Computed values

formula & space group & functional & net magnetization [μ_B/atom] \\
\hline
monoclinic HfN$_{12}$Si$_8$ & P2$_1$/m & r2SCAN & 0.0 \\
monoclinic Ba$_{24}$F$_{23}$N$_8$Na & Cm & r²SCANh & 0.0 \\